CN2Y6 (2 0 -3) surface (C2/m) by r2SCAN+rVV10 -> surface energy 1.30 J/m2
HfPtSi (0 1 3) surface (Pnma) by r2SCAN -> surface energy 2.16 J/m2
Ag9Ga2Sr (3 2 1) surface (I4_1/amd) by r2SCAN -> surface energy 0.87 J/m2
S3ScTb (1 2 1) surface (Pnma) by r2SCAN -> surface energy 0.74 J/m2
AlHfZn (1 0 0) surface (Cmmm) by r2SCAN -> surface energy 1.65 J/m2
B8F31FeGa8 (0 0 1) surface (P1) by r2SCAN (remark: perhaps lowered by a distortion) -> surface energy 0.15 J/m2
orthorhombic lanthanum yttrium oxide (0 0 1) surface (Pnma) by r2SCAN -> surface energy 1.17 J/m2
La2Ir7 (R-3m), (01-12) surface by r2SCAN -> surface energy 1.92 J/m2